First-principles data

According to r²SCAN+rVV10, single Nb atom on suspended graphene with a hexavacancy (one C6 ring missing) whose 6 rim atoms are each saturated with one H (at the top of the penetration barrier) (remark: the highest hop lies on one face, not in the crossing) has a sheet distortion energy (E_dist) of 2.82 eV. According to r²SCAN+rVV10, one Ni atom on free-standing pristine monolayer 1T-HfSe2 (at the transition state for passing through) has a sheet distortion energy (E_dist) of 1.83 eV. According to r²SCAN+rVV10, Ni (single atom) / free-standing pristine 1L GaSe (at the top of the penetration barrier) has a sheet distortion energy (E_dist) of 0.79 eV. At the r²SCAN+rVV10 level, one Ir atom adsorbed on a freestanding 1H-MoS2 monolayer bearing one upper-surface V_S, at 4% biaxial tension (at the top of the penetration barrier) shows a sheet distortion energy (E_dist) of 3.22 eV. According to r²SCAN+rVV10, one Sb atom on free-standing single-layer h-BN with an SW (55-77) defect (at the top of the penetration barrier) (remark: the atom heals the defect) has a sheet distortion energy (E_dist) of 5.81 eV. At the r²SCAN+rVV10 level, one Ta atom on suspended single-layer 1T-PtS2 with a closest-spaced pair of V_S, one per face (at the top of the penetration barrier) shows a sheet distortion energy (E_dist) of 4.00 eV. At the r²SCAN+rVV10 level, single Ir atom on freestanding h-BN monolayer with a 21.8° tilt grain boundary of pentagon-heptagon (5-7) pairs containing B-B bonds (at the top of the penetration barrier) shows a sheet distortion energy (E_dist) of 8.00 eV. At the r²SCAN+rVV10 level, Ti adatom on a free-standing 1H-MoS2 monolayer containing a single top-layer S vacancy (at the top of the penetration barrier) (remark: the top is a crossing of two electronic states) shows a sheet distortion energy (E_dist) of 6.42 eV. At the r²SCAN+rVV10 level, one Ar atom on suspended graphene with a hexagonal hexavacancy whose 6 edge carbons are substituted with N (permeation TS) shows an E_def(sheet) of 0.02 eV and a total magnetization of 0.00 Bohr magnetons. According to r²SCAN+rVV10, Rh adatom on a free-standing 1H-MoS2 monolayer containing a single top-layer S vacancy (at the top of the penetration barrier) has a sheet distortion energy (E_dist) of 5.83 eV. At the rev-vdW-DF2 level, one Li atom on defect-free freestanding single-layer 1H-NbS2 (at the top of the penetration barrier) shows a sheet distortion energy (E_dist) of 1.38 eV. According to r²SCAN+rVV10, one Ni atom on suspended single-layer 1T-PtSe2 with a closest-spaced pair of V_Se, one per face (at the top of the penetration barrier) has a sheet distortion energy (E_dist) of 0.25 eV. According to r²SCAN+rVV10, isolated Hf atom on substrate-free 1H-WS2 single layer with two side-by-side through-thickness S divacancies (at the top of the penetration barrier) has a sheet distortion energy (E_dist) of 5.58 eV. According to rev-vdW-DF2, one Ti atom on free-standing monolayer 1H-NbS2 with two S vacancies, one in each face and as close as they can be (at the transition state for passing through) has a sheet distortion energy (E_dist) of 2.43 eV. At the r²SCAN+rVV10 level, single Li atom on suspended single-layer InSe with one V_Se in the top face (at the top of the penetration barrier) shows a sheet distortion energy (E_dist) of 0.84 eV. According to rev-vdW-DF2, one K atom on free-standing monolayer 1H-NbS2 with two S vacancies, one in each face and as close as they can be (at the transition state for passing through) has a sheet distortion energy (E_dist) of 2.59 eV.